DFT results

Q: What does r2SCAN give for SrAg2Se2 (R-3m, no. 166) (remark: elastically unstable)?
A: The density is 6.36 g/cm³.

Q: What does r2SCAN give for PdCrO4 (I41md) (remark: elastically unstable)?
A: The density is 6.16 g/cm³.

Q: What does r2SCAN+rVV10 give for InHTe (C2/m, no. 12)?
A: The density is 4.66 g/cm³.

Q: What does r2SCAN give for SrZrO3 (Cmcm)?
A: The density is 5.41 g/cm³.
When SrZrO3 (Pnma) is measured, the density is 5.45 g/cm³.

Q: What does r2SCAN+rVV10 give for BaCu2SiTe4 (I222, no. 23)?
A: The density is 5.45 g/cm³.

Task: estimate the r2SCAN result for Pt9Si2Sb (P4/mmm, no. 123).
Answer: density 17.5 g/cm³

Task: estimate the r2SCAN result for RuNb3(PO4)6 (R3, no. 146).
Answer: density 3.31 g/cm³

Q: What does r2SCAN give for Ti6FeZn2 (P-62m, no. 189)?
A: The density is 5.52 g/cm³.

Task: estimate the r2SCAN result for CaYNiS3 (Cmcm) (remark: elastically unstable).
Answer: density 3.85 g/cm³

Task: estimate the r2SCAN result for LaZrFe10 (Pmmm, no. 47).
Answer: density 7.38 g/cm³

Q: What does r2SCAN+rVV10 give for LaCrC (P4/nmm) (remark: elastically unstable)?
A: The density is 6.39 g/cm³.

Task: estimate the r2SCAN+rVV10 result for BaLaAgTeSe2 (Cmcm) (remark: elastically unstable).
Answer: density 5.91 g/cm³

Task: estimate the r2SCAN result for Sr2Au5Ga2 (P4/mmm).
Answer: density 11 g/cm³

Q: What does r2SCAN give for BiTeO4 (C2/c, no. 15)?
A: The density is 7.64 g/cm³.

Q: What does r2SCAN give for Zr6Ir7Ga16 (Fm-3m)?
A: The density is 10.6 g/cm³.

Task: estimate the r2SCAN result for Zr2Co3Ni4 (Fmmm).
Answer: density 8.55 g/cm³

Q: What does r2SCAN give for La4SiSb (C2/c)?
A: The density is 6.20 g/cm³.

Task: estimate the r2SCAN result for rock-salt neptunium arsenide.
Answer: density 9.88 g/cm³

Task: estimate the r2SCAN result for Ti2Fe2CoPtAl2 (P-4m2, no. 115).
Answer: density 8.21 g/cm³

Task: estimate the r2SCAN+rVV10 result for Y3C2 (R-3m, no. 166).
Answer: density 4.55 g/cm³

Q: What does r2SCAN+rVV10 give for BiSn4Te5 (I4/m, no. 87) (remark: elastically unstable)?
A: The density is 6.87 g/cm³.

Task: estimate the r2SCAN result for L12 NpGa3.
Answer: density 9.57 g/cm³

Task: estimate the r2SCAN+rVV10 result for V2MoO8 (Cmm2).
Answer: density 3.82 g/cm³

Task: estimate the r2SCAN+rVV10 result for Bi3O2Se3 (I4/mmm, no. 139).
Answer: density 8.24 g/cm³

Task: estimate the r2SCAN result for Na2OsO4 (P-62m, no. 189).
Answer: density 6.06 g/cm³

Task: estimate the r2SCAN result for V5Ru (Cmmm, no. 65).
Answer: density 7.49 g/cm³

Task: estimate the r2SCAN+rVV10 result for CsCu2Br3 (Cmcm, no. 63).
Answer: density 4.96 g/cm³

Q: What does r2SCAN give for CeMg2Si2 (P4/mmm, no. 123)?
A: The density is 3.89 g/cm³.

Task: estimate the r2SCAN result for Zr3Rh2Au (P4/mmm, no. 123).
Answer: density 10.2 g/cm³

Q: What does r2SCAN give for Ba6Si2Sb (Immm, no. 71)?
A: The density is 4.50 g/cm³.

Task: estimate the r2SCAN result for LaScGeO5 (C2/c).
Answer: density 5.17 g/cm³

Task: estimate the r2SCAN result for LaYBC2 (I4mm) (remark: elastically unstable).
Answer: density 5.47 g/cm³